Relaxed structures from a DFT study of the reaction Ru(CH2CHCH2)2(cod)* + H* → Ru(CH2CHCH2)(cod)* + CH3CHCH2* on Ru(0001) precovered with 10.1 H per nm²

They can include metastable forms and reference structures, such as a clean host or a free molecule. Learned potentials proposed many of the starting structures, and made any amorphous part.

A slab (H16Ru100), relaxed in rev-vdW-DF2 with the first 50 atoms held:
116
Lattice="13.5531 0 0 -6.7765 11.7373 0 0 0 27.5" pbc="T T F"
Ru 0 1.565 6
Ru 2.711 1.565 6
Ru 5.421 1.565 6
Ru 8.132 1.565 6
Ru 10.842 1.565 6
Ru -1.355 3.912 6
Ru 1.355 3.912 6
Ru 4.066 3.912 6
Ru 6.777 3.912 6
Ru 9.487 3.912 6
Ru -2.711 6.26 6
Ru 0 6.26 6
Ru 2.711 6.26 6
Ru 5.421 6.26 6
Ru 8.132 6.26 6
Ru -4.066 8.607 6
Ru -1.355 8.607 6
Ru 1.355 8.607 6
Ru 4.066 8.607 6
Ru 6.776 8.607 6
Ru -5.421 10.955 6
Ru -2.711 10.955 6
Ru 0 10.955 6
Ru 2.711 10.955 6
Ru 5.421 10.955 6
Ru 1.355 0.782 8.138
Ru 4.066 0.782 8.138
Ru 6.777 0.782 8.138
Ru 9.487 0.782 8.138
Ru 12.198 0.782 8.138
Ru 0 3.13 8.138
Ru 2.711 3.13 8.138
Ru 5.421 3.13 8.138
Ru 8.132 3.13 8.138
Ru 10.843 3.13 8.138
Ru -1.355 5.477 8.138
Ru 1.355 5.477 8.138
Ru 4.066 5.477 8.138
Ru 6.777 5.477 8.138
Ru 9.487 5.477 8.138
Ru -2.711 7.825 8.138
Ru 0 7.825 8.138
Ru 2.711 7.825 8.138
Ru 5.421 7.825 8.138
Ru 8.132 7.825 8.138
Ru -4.066 10.172 8.138
Ru -1.355 10.172 8.138
Ru 1.355 10.172 8.138
Ru 4.066 10.172 8.138
Ru 6.777 10.172 8.138
Ru -0.001 1.563 10.258
Ru 2.712 1.564 10.253
Ru 5.425 1.566 10.264
Ru 8.13 1.565 10.263
Ru 10.844 1.566 10.264
Ru -1.356 3.912 10.277
Ru 1.356 3.913 10.256
Ru 4.065 3.91 10.269
Ru 6.78 3.912 10.272
Ru 9.488 3.917 10.253
Ru -2.716 6.261 10.264
Ru -0.004 6.257 10.262
Ru 2.714 6.262 10.264
Ru 5.426 6.255 10.263
Ru 8.139 6.261 10.262
Ru -4.065 8.601 10.263
Ru -1.357 8.608 10.257
Ru 1.356 8.606 10.269
Ru 4.069 8.606 10.268
Ru 6.782 8.605 10.259
Ru -5.416 10.956 10.268
Ru -2.712 10.953 10.262
Ru -0.001 10.955 10.267
Ru 2.713 10.953 10.271
Ru 5.425 10.951 10.265
Ru 8.168 3.142 12.343
Ru 10.807 3.146 12.345
Ru -1.389 5.496 12.347
Ru 6.812 5.493 12.346
Ru 9.489 5.473 12.322
Ru -2.715 7.822 12.324
Ru 8.138 7.822 12.324
Ru -4.065 10.13 12.348
Ru 1.354 0.792 12.365
Ru 4.05 0.771 12.388
Ru 6.8 0.791 12.391
Ru 9.49 0.804 12.362
Ru 12.194 0.8 12.39
Ru 0.007 3.127 12.369
Ru 2.685 3.114 12.36
Ru 5.442 3.144 12.395
Ru 1.338 5.468 12.389
Ru 4.089 5.487 12.392
Ru -0.034 7.82 12.362
Ru 2.712 7.829 12.39
Ru 5.458 7.821 12.364
Ru -1.376 10.146 12.362
Ru 6.803 10.142 12.364
Ru 1.358 10.168 12.393
Ru 4.068 10.169 12.392
H 0.017 0.009 13.406
H 8.13 0.016 13.433
H 10.85 0.025 13.425
H 4.05 2.336 13.408
H -1.357 2.359 13.417
H 6.794 2.366 13.425
H -0.01 4.698 13.419
H 2.695 4.686 13.406
H 5.442 4.708 13.429
H 1.329 7.024 13.413
H 4.087 7.03 13.424
H -0.046 9.366 13.426
H 2.707 9.389 13.442
H 5.47 9.367 13.429
H -4.069 11.73 13.415
H -1.379 11.73 13.404
